First-principles data

| compound | symmetry | functional | K$_0$ [GPa] |
|---|---|---|---|
| hexagonal GaBN$_2$ | P$\bar{6}$m2, no. 187 | PET-MAD-S 1.6+D3(BJ) (machine-learned potential) | 93 |